compound; symmetry; system; method; lowest optical phonon at the zone centre (negative if imaginary) [cm⁻¹]
HfTaRh6; P4/mmm; -; PET-OMat-S (machine-learned potential); 106.8
orthorhombic NbAuLi; Cmme, #67; in the NbAuAg lattice; r2SCAN; 38.43